DFT results

formula, space group, system, theory, remark, result
bare β-Ga2O3(010), -, "Hf atom (bonded to 3 N and C, and to 2 O of the surface) of intact adsorbed HfCp(NMe2)3, coverage 0.73 per nm²", PBEsol ΔSCF on r²SCAN+rVV10 geometries, "not checked against measurements; the surface is metastable, as it has a lower form; partly dissociated, with a bond stretched by over 18%; a bond of the surface opens; less sure for a transition metal in a compound", hafnium 4f7/2 binding energy minus that of hafnium bonded to 3 nitrogen and 5 carbon atoms in gaseous HfCp(NMe2)3 1.99 eV
a-InGaZnO₄ cooled at a rate of 3 × 10¹² K/s, -, "O atom (bonded to 1 In and 2 Ga; 2.58 Å from the defect) at an O vacancy with one H 2.9 Å away (charge -1; as H on metal; the missing O was bonded to 3 In; the metals nearest to the vacant site are In at 1.9 Å, In at 1.9 Å, In at 2.0 Å, Zn at 2.9 Å and Ga at 3.5 Å)", HSE06 on r²SCAN geometries, "such values missed their lab check; a learned potential made the glass; metals trap two of the electrons, and in HSE06 such forms are almost never as stable as charge +1; includes a lasting rearrangement of the glass", ¹⁷O quadrupolar coupling constant C_Q 6.34 MHz
ordered Hf₀.₅Zr₀.₅O₂, "Pc, No. 7", "Fe replacing Hf (Fe_Hf), spin-polarized, total moment 4 μB at charge state +2 and 5 μB at charge state +1, not the lowest-energy structure but a metastable one at charge state +2", HSE06, the same atoms are lower as another defect; may be a broken-symmetry spin state; the spin is unsure, configuration coordinate displacement ΔQ for the +2/+1 transition 3.15 amu^½ Å; maximum atomic displacement between charge states +2 and +1 0.16 angstrom
uncoated NiAl(110) substrate, -, "ordered monolayer of the sulfonic acid C18H38O3S (R-SO3H → RSO3* + ½ H2, R = octadecyl), grafting density 3.46 molecules/nm², 2 per simulation cell", BEEF-vdW on rev-vdW-DF2 geometries, not checked against measurements, "average reaction energy per adsorbate (uncoated surface and gas as reference, negative = favourable) -2.71 eV; work function of the unfunctionalized surface 4.90 eV"
bare bixbyite In2O3(111), -, "C atom (bonded to 3 H and C; C-C 1.52 Å) of intact adsorbed iPrOH, coverage 0.56 per nm²", HSE06 ΔSCF on r²SCAN+rVV10 geometries, -, "C 1s core ionization energy (relative to the vacuum level of the surface with no adsorbate, calibrated using one experimental peak) 290.18 eV"
gallium(III) arsenide, -, "Si–H defect pair (Si_Ga–Hᵢ), lowest-energy structure taken separately for each charge", r2SCAN, the pair may not be bound, "algebraically smallest eigenvalue of P_ij, the elastic dipole tensor, in the +2 charge state with E_F at the valence-band edge (positive if the crystal expands) 4.3 eV; middle eigenvalue of the elastic dipole tensor, charge state +2, E_F at the valence band maximum (positive for lattice expansion) 4.4 eV; P_1 in the +2 charge state for E_F = E_v (elastic dipole principal values ordered P_1 ≥ P_2 ≥ P_3, positive for dilatation of the crystal) 8.5 eV"
HfO₂/SiO₂ on Si₀.₅Ge₀.₅(001) pseudomorphically strained to Si, -, "Si atom (bonded to 1 F at 1.60 Å, 1 O at 1.62 Å, 1 Si at 2.32 Å and 1 Ge at 2.37 Å; bonded to the added F; 0.5 Å into the Si0.5Ge0.5 from the Si0.5Ge0.5/SiO2 interface at the channel's lower face) at a Si dangling bond (backed by one Ge, one O and one Si) with added F (charge 0; 0.2 Å into the amorphous SiO2 from the Si0.5Ge0.5/SiO2 interface at the channel's lower face) in a stack", PBEsol ΔSCF on HSE06 geometries, atoms' shifts narrowly missed their lab check; one small model of the interface; the alloy is an ordered stand-in; the frozen core made Si's shifts 12% too large in test molecules, "Si 2p chemical shift relative to the same atom in the absence of the defect 0.76 eV; initial-state Si 2p binding energy shift relative to the same atom in the defect-free structure 0.62 eV; screening part of the defect-induced Si 2p core-level shift (same atom, with vs. without the defect) 0.14 eV"
antipolar orthorhombic Pbca HfO₂ with a magnesium cation fraction of 6.25% and a compensating oxygen-vacancy concentration of 3.12% of O sites, -, "epitaxial constraint: polar phase (111), biaxial strain -2%, orientation of lowest energy for this phase, 1 SQS, Hf₃₀Mg₂O₆₂", r2SCAN, not checked against measurements, relative energy (polar Pca2_1 film = 0) -24.2 meV per formula unit